First-principles data

Compound & Symmetry & System & Method & Remark & Result \\
\hline
wet-etch step in which H2SO4 in water breaks the Ta-O bond of the Ta2O5 cluster model TaO(OH)2-OTaO(OH)2 & - & 3 additional explicit water molecules, 1 M preassociated etchant, incoming ligand binds to the metal first & ωB97M-V/SMD//B3LYP-D4 & this method missed its lab check; in ωB97M-V/SMD it lies below a neighboring minimum, so is no barrier from that side; includes the metal's uptake of water; the metal may hold too few waters; forms with a further bridge, which can be much lower, were left out & Gibbs energy of the third transition state relative to the separated reactants (H transfer, 25 °C) -90.1 kJ/mol \\
O at the asymmetric 35.4° grain boundary (1 -4 1)/(-11 -4 5) (Σ27) in bcc Mo & - & lowest-energy configuration found, 6.33 solute atoms/nm² & r²SCAN & the solute changed the boundary's structure & shortest O-Mo distance 1.94 Å; mean Bader charge of the O solute atoms -1.17 e; mean Voronoi volume of the O solute atoms 12.2 Å³ \\
Σ27 (115)[1-10] symmetric tilt grain boundary in fcc Ir & - & - & r²SCAN & - & shortest Ir-Ir distance 2.61 Å \\
single gold adatom on the hydrogen-terminated (111) surface of silicon (one hydrogen atom per top-layer atom) & - & - & r2SCAN+rVV10 & - & distance to the nearest H atom (at the easiest hop's saddle) 1.61 Å; height above the clean surface's outermost atom (at the easiest hop's saddle) 0.13 Å; Bader charge (at the easiest hop's saddle) -0.27 e; magnitude of its Hirshfeld spin moment (at the easiest hop's saddle) 0.09 μB \\
gas-phase reaction Ta(CH3O)5 → Ta(CH3O)3(HCHO) + CH3OH & - & - & ωB97M(2)//PBE0-D3(BJ) & not checked against measurements & reaction enthalpy at 298 K 185.1 kJ/mol \\
InGaZnO4 in the amorphous phase & - & O atom (bonded to 2 In and 1 Ga; 3.07 Å from the defect) at an O vacancy (charge +2; the missing O was bonded to 2 In, 1 Ga and 1 Zn; nearest metals Zn at 2.5 Å, In at 2.5 Å, Ga at 2.7 Å, In at 2.8 Å and Zn at 3.1 Å) & HSE06 on r2SCAN geometries & such values missed their lab check; a learned potential made the glass & quadrupole coupling C_Q of ¹⁷O 6.37 MHz \\
silicon dangling bond backed by one atom each of germanium, oxygen and silicon with added fluorine close to where HfO2/SiO2 meets Si0.75Ge0.25(001) strained to silicon & - & d = 0.6 Å into Si0.75Ge0.25, measured from interface 1 (SiO2 on the upper (001) face of Si0.75Ge0.25) & HSE06 & one site in one model; shallow levels aren't counted; a lower structure may be missing & stable charge across the gap of Si0.75Ge0.25 0.00 e \\
Ru (0001), bare & - & reaction Ru(cymene)(chd) → C16H21Ru* + H* (by C-H scission; Ru(cymene)(chd) = (1,3-cyclohexadiene)(p-cymene)ruthenium), surface cell area 1.01 nm² & rev-vdW-DF2//r2SCAN+rVV10 & not checked against measurements & reaction energy (from the separated reactants to the adsorbed products) -2.90 eV \\
Ce-doped Pca21 ZrO2, 12.5% of cation sites, with (010)-layered dopants occupying adjacent cation planes in sequence & - & stress-free Zr28Ce4O64 supercell, uniform polarization switching through the Pbcm phase, oxygen passing through the cation planes & LDA & not checked against measurements & switching barrier 134.7 meV per formula unit; energy of the reversed state relative to the start, with the dopants left in place -0.3 meV per formula unit; spontaneous polarization (half the charge switched along c) 73.6 μC/cm² \\
4H-carborundum & - & O interstitial (O_i), 4H host, 1×10²⁰ defects per cm³ in charge state -2, single-mode RTA at 300 K, scattering by free electrons and holes omitted & HSE06 (partly with r2SCAN force constants) + T-matrix and Boltzmann transport & the same calculation in r2SCAN missed its lab check on dopants that give free carriers; the defect's scattering is probably a little low & phonon frequency (below which 50% of the heat is carried) 3.8 THz; phonon mean free path (below which 50% of the heat is carried) 940 nm \\
amorphous In-Ga oxide (In:Ga = 1:1) & - & O atom (bonded to 2 In and 2 Ga; 3.95 Å from the defect) at an O vacancy (charge +2; the missing O was bonded to 1 In and 2 Ga; nearest metals In at 2.1 Å, Ga at 2.2 Å, Ga at 2.3 Å, Ga at 2.7 Å and Ga at 3.2 Å) & HSE06 on r2SCAN geometries & such values missed their lab check; a learned potential made the glass; includes a lasting rearrangement of the glass & quadrupole coupling C_Q of ¹⁷O -3.68 MHz \\
alpha-aluminium oxide & #167 & O–O complex (O_i–O_i), charge +1, spin 1/2, about C1 symmetry, nucleus: Al with 6 O at 1.77 to 1.98 Å, 1.77 Å from the atom with the most spin & DD-PBE0 on HSE06 geometries & - & quadrupole coupling eQVzz/h of ²⁷Al -12.0 MHz; net spin on the atom (in its Voronoi cell) -0.005 electrons \\
adsorbed SiH3(NiPr2) on hydroxylated hexagonal-phase La2O3(0001) with a hydroxyl density of 10.0 OH nm⁻² & - & not dissociated, surface concentration 0.83E14 cm-2 & HSE06-D3//r2SCAN+rVV10 & not checked against measurements; one of several forms of this termination; the surface is metastable, as it has a lower form & adsorption energy (negative if bound) -1.26 eV \\
the aqueous equilibrium [TiF4(H2O)2]⁻ + F⁻ ⇌ [TiF5(H2O)]²⁻ + H2O & - & - & PBE0-D3(BJ)/SMD//B3LYP-D4 with 12 explicit outer waters & the same calculation in ωB97M-V/SMD missed its lab check; the method's mean absolute error on like measurements is 2.2 log units & log10 of the binding constant at 25 °C -1.9 \\
Si nitride Si-N scission by H3PO4 (Si(NHSiH3)(NH2)2-NH2 cluster, aqueous phase) & - & 3 additional explicit H₂O, etchant at 1 mol L⁻¹, associative reaction path & r2SCAN-D4/SMD//B3LYP-D4 & this method missed its lab check; ωB97M-V's Si-N barriers are far below those from measured etch rates & Gibbs energy barrier at 25 °C (largest rise from the reactants or any minimum reached first) 38.3 kJ/mol; log10 of the Eyring rate per bond in s⁻¹ (25 °C, 1 mol/L of etchant) 6.1 \\
1T-hafnium disulphide & - & H interstitial (H_i), μ_i = μ_i(pure element) for every species & HSE06 & not checked against measurements & formation energy with Fermi level in mid gap 0.27 eV; most stable charge with Fermi level in mid gap 1 e; formation energy with Fermi level at valence band top (charge +1) -0.65 eV; formation energy with Fermi level at valence band top (charge -1) 2.59 eV \\
fragmentation of a free AsO molecule into As⁺ + O⁻ by inelastic electron scattering & - & - & r2SCAN-D4//ωB97X-D3(BJ) & not checked against measurements; an atom's spin-orbit lowering may be too small & thermochemical threshold energy at 0 K 13.44 eV \\
isolated slab of 10 cation layers cleaved from bulk rutile GeO2 (P42/mnm) along the (100) plane & - & bare surfaces & r2SCAN+rVV10 & not checked against measurements & mean cation Bader charge in cation layer 1 (counted from the surface, mean of both faces) 2.45 e; mean cation Bader charge in cation layer 2 (counted from the surface, mean of both faces) 2.58 e; mean cation Bader charge in cation layer 3 (counted from the surface, mean of both faces) 2.59 e; mean cation Bader charge in cation layer 4 (counted from the surface, mean of both faces) 2.59 e; mean cation Bader charge in cation layer 5 (counted from the surface, mean of both faces) 2.59 e \\
asymmetric 61.9° (1 -5 5)/(-7 -1 1) Σ17 CSL boundary in CoSi2 (CaF2 structure) decorated with C interstitials & - & 107 sites prescreened with a machine-learned potential, this one at rank 56 from the most stable, 0.99 solute atoms per square nanometre & PBEsol + Landauer transport & the same calculation in r2SCAN missed its lab check on pure metals' clean boundaries; may depend on the cell's size; may not be converged & specific resistance added to the clean boundary's 0 fΩ m²; specific resistance 2.86 fΩ m²; mean electron reflection probability (incident from the (1 -5 5) grain) 69.8 %; mean electron reflection probability (incident from the (-7 -1 1) grain) 69.6 %; Landauer conductance per area 0.2436 ×10¹⁵ S/m² \\
wurtzite Al0.83Sc0.17N with Lu on 4.17% of the cation sites & - & stress-free, one quasi-random Al38Sc8Lu2N48 cell, single domain & PBEsol & the same calculation in r2SCAN+rVV10 missed its lab check & piezoelectric constant d33 13.6 pm/V; piezoelectric constant d31 -5.3 pm/V; piezoelectric constant d15 -3.2 pm/V; piezoelectric constant d33,f of a clamped film (along c) 8.33 pm/V \\
gaseous WCl5(OH2)⁺ & - & singlet, cation of: aquapentachlorotungsten & ωB97X-D3(BJ) & a structure keeps a stray imaginary mode & Hirshfeld charge on the W atom 0.62 e; least positive Hirshfeld charge on one Cl atom -0.01 e; most positive Hirshfeld charge on one Cl atom 0.11 e; Hirshfeld charge on the aqua ligand 0.29 e \\
gallium(III) nitride (GaN) & - & Al–N complex (Al_Ga–N_i), charge +1, spin 1, about Cs symmetry, nucleus: Ga with 4 N at 1.90 to 1.98 Å, 2.68 Å from the atom with the most spin & HSE06 & - & quadrupole coupling eQVzz/h of ⁶⁹Ga 47.4 MHz; field-gradient asymmetry η 0.25; net spin on the atom (in its Voronoi cell) 0.031 electrons; net s spin on the atom (in its PAW sphere) 0.005 electrons; net p spin on the atom (in its PAW sphere) 0.025 electrons; net d spin on the atom (in its PAW sphere) 0.012 electrons \\
germanium (Ge) & - & substitutional Re (Re_Ge), overall spin moment 1 μB when the defect charge is 0, 0 μB when it is -1 & DD-r2SCAN & - & mass-weighted displacement ΔQ between the charge states (0/-1) 0.95 amu^½ Å; largest displacement of an atom between the charge states (0/-1) 0.03 Å \\
the gas-phase dissociation MoHF5⁻ → MoF5⁻ + H & - & - & ωB97M-V//ωB97X-D3(BJ) & not checked against measurements & dissociation energy at 0 K 1.54 eV \\